Computed values

HSE06-D3(BJ)//r2SCAN+rVV10 run on amorphous SiO2 with 4.1 OH per nm², reaction O-H* + O-Al(NMe2)2* → (O)2Al(NMe2)* + HNMe2 (later ligand exchange; following O-H* + Al(NMe2)3 → O-Al(NMe2)2* + HNMe2; the grafted Al is bonded to one O and one OH of the surface), 1.45 nm² cell (remark: one patch of a glass that a learned potential made) finished: theoretical band gap of the thin slab before the reaction step (surface states included) = 4.40 eV, E_HOMO (slab, vs. vacuum, before reaction) = -5.75 eV, slab ε_LUMO referenced to the vacuum level (before reaction) = -1.35 eV, theoretical transition-state bandgap of the thin slab with surface states included = 6.13 eV
HSE06-D3(BJ)//r2SCAN+rVV10 run on bare GaAs(110), etch step *AsH + HCl(g) → Cl (on 1 Ga) + *AsH-H (HCl splitting its H-Cl bond; once the site has reacted with 1 HCl), 1.35 nm² cell (remark: its k-points omit Γ, so the gap may be too wide) finished: theoretical initial thin-slab band gap including surface states = 2.06 eV, HOMO level of the slab before the etch step (E_vac = 0) = -5.94 eV, position of the slab's lowest empty level prior to reaction, with the vacuum level set to zero = -3.88 eV, theoretical transition-state bandgap of the thin slab with surface states = 2.07 eV, theoretical bandgap of the thin slab with surface states in the adsorbed-product configuration = 2.07 eV
HSE06-D3(BJ)//r2SCAN+rVV10 run on H-terminated Si(111) (one H per surface Si atom), etch step (*Si)GeH(OH)2 + H(g) → *Si• + GeH2(OH)2(g) (H• breaking the last Ge-Si back bond, from the Ge side), supercell cross-section 1.15 nm² (remark: its k-points omit Γ, so the gap may be too wide) finished: theoretical initial thin-slab band gap including surface states = 1.85 eV, HOMO level of the slab before the etch step (E_vac = 0) = -5.38 eV, position of the slab's lowest empty level prior to reaction, with the vacuum level set to zero = -3.52 eV, theoretical Eg (thin slab with surface states, after the step, any gaseous product desorbed) = 1.50 eV, position of the slab's highest occupied electronic level after the step and loss of any gaseous product (vacuum level set to zero) = -5.30 eV, position of the slab's lowest empty electronic level after the step and loss of any gaseous product (vacuum level set to zero) = -3.80 eV
HSE06-D3(BJ)//r2SCAN+rVV10 run on clean AlN(0001) slab with Al adatoms in 2×2 periodicity, reaction B(C2H5)3(g) → B(C2H5)2* + C2H5* (dissociative adsorption; B(C2H5)2 goes to the Al adatom and C2H5 to the Al rest atom) at an adatom and the nearest rest atom (bare Al and bare Al), slab area 1.00 nm² per cell (remark: its k-points omit Γ, so the gap may be too wide) finished: theoretical band gap of the thin slab before the reaction step (surface states included) = 1.88 eV, E_HOMO (slab, vs. vacuum, before reaction) = -4.66 eV, slab ε_LUMO referenced to the vacuum level (before reaction) = -2.78 eV, theoretical transition-state bandgap of the thin slab with surface states included = 1.95 eV, theoretical post-reaction bandgap of the thin slab with surface states included and the products still adsorbed = 1.66 eV
HSE06-D3(BJ)//r2SCAN+rVV10 run on β-Si3N4(0001) with 6.0 NH2 and 6.0 NH per nm², reaction N-InMe(NH2)* + NH3 → N-In(NH2)2* + CH4 (co-reactant's ligand exchange; following N-H* + InMe3 → N-InMe2* + CH4 and then N-InMe2* + NH3 → N-InMe(NH2)* + CH4; the grafted In is bonded to one N and two NH2 of the surface), 1.50 nm² cell finished: theoretical band gap of the thin slab before the reaction step (surface states included) = 4.12 eV, E_HOMO (slab, vs. vacuum, before reaction) = -5.06 eV, slab ε_LUMO referenced to the vacuum level (before reaction) = -0.94 eV, theoretical transition-state bandgap of the thin slab with surface states included = 3.70 eV, theoretical thin-slab Eg including surface states after reaction and desorption of any gaseous byproduct = 4.07 eV, ε_HOMO of the product slab relative to the vacuum level after removal of any volatile product = -5.08 eV
r2SCAN+rVV10 run on H-terminated Ge(111) (one H per surface Ge atom), etch step (*Ge)Ge(OH)3 + H2O(g) + NH3(g) → *GeH + Ge(OH)4(g) + NH3(g) (H2O breaking the last Ge-Ge back bond, with NH3 as the proton's relay; once the site has reacted with 2 H2O), supercell cross-section 1.25 nm² (remark: its k-points omit Γ, so the gap may be too wide; may include the relief of strain in an etched pit) finished: theoretical Eg (thin slab with surface states, after the step, any gaseous product desorbed) = 1.56 eV
r2SCAN+rVV10 run on α-Al2O3(0001) bearing 15.3 bridging OH per nm² (hydroxylated), reaction O-H* + SiMe(OMe)3 → O-SiMe(OMe)2* + MeOH (first ligand exchange), slab area 1.37 nm² per cell finished: theoretical band gap of the thin slab before the reaction step (surface states included) = 4.96 eV, theoretical thin-slab Eg including surface states after reaction and desorption of any gaseous byproduct = 4.92 eV
HSE06-D3(BJ)//r2SCAN+rVV10 run on otherwise clean GaP(110) surface, reaction Cl* + H* → HCl(g) (recombinative desorption) at two top atoms that face each other across a trough (Ga-Cl and P-H), slab area 1.25 nm² per cell (remark: its k-points omit Γ, so the gap may be too wide) finished: theoretical band gap of the thin slab before the reaction step (surface states included) = 2.31 eV, E_HOMO (slab, vs. vacuum, before reaction) = -6.26 eV, slab ε_LUMO referenced to the vacuum level (before reaction) = -3.95 eV, theoretical thin-slab Eg including surface states after reaction and desorption of any gaseous byproduct = 2.34 eV, ε_HOMO of the product slab relative to the vacuum level after removal of any volatile product = -6.03 eV, slab ε_LUMO referenced to the vacuum level (after the step, any evolved gas removed) = -3.69 eV
r2SCAN+rVV10 run on (10-10) face of GaN with no preadsorbed species, etch step ClF3(g) → ClF (on 1 N) + 2 F (each on 1 Ga) (ClF3 breaking its Cl-F bond), supercell cross-section 0.99 nm² (remark: the path was followed in a higher electronic state) finished: theoretical bandgap of the thin slab with surface states in the adsorbed-product configuration = 0.65 eV
HSE06-D3(BJ)//r2SCAN+rVV10 run on bare amorphous InGaZnO4, etch step *InCl + HCl(g) → *InCl-Cl + H (on 1 O) (HCl splitting its H-Cl bond; once the site has reacted with 1 HCl), at a site with one In that starts bonded to O at 1.96, O at 2.01, O at 2.13 and O at 2.22 Å, 1.16 nm² cell (remark: one patch of a glass that a learned potential made; the reference surface relaxed to a lower form; the saddle may be that of another motion; the site starts with other ligands than the equation's) finished: theoretical transition-state bandgap of the thin slab with surface states = 2.94 eV
r2SCAN+rVV10 run on Si0.5Ge0.5(100) surface with OH on the Si atom and H on the Ge atom of every dimer, on alternating sides of the dimer row, etch step (*GeH)(*Si)2Si(OH) + HF(g) + H2O(g) → (*GeH)(*Si)2SiF + H2O(g) + H2O(g) (HF replacing OH, with H2O as the proton's relay), Si site with initial bond lengths Si–O 1.66 Å, Si–Si 2.35 and 2.36 Å, Si–Ge 2.47 Å, cleavage of the 1.66 Å bond, 1.22 nm² surface cell (remark: its k-points omit Γ, so the gap may be too wide; one random arrangement of the alloy) finished: theoretical initial thin-slab band gap including surface states = 1.49 eV, theoretical Eg (thin slab with surface states, after the step, any gaseous product desorbed) = 1.49 eV